DFT results

Q: What does r²SCAN+rVV10 give for the reaction Ge-S + HF → Ge-F + H-S of one molecule with one Ge-S bond in a-GeS2 (one bond chosen as representative, 2.23 Å long, coordination 4 S at the attacked Ge and 2 Ge at the leaving S, angle at that S 109°) (remark: not checked against measurements; a learned potential made the glass)?
A: The relative energy ΔE of the reactant complex (free gas + empty glass = 0) is -0.03 eV.

Q: What does ωB97M-V/SMD//B3LYP-D4 give for the hydrolysis of the Si–C bond in SiF3-CH2CH2SiH3 (a cluster model of SiC or SiCO) by water in aqueous solution (microsolvated by 3 additional waters, in pure water, associative channel, not the lowest located) (remark: this method missed its lab check)?
A: The Gibbs energy of activation at 25 °C taken as the largest increase from the reactants or any preceding minimum is 148.5 kJ mol⁻¹.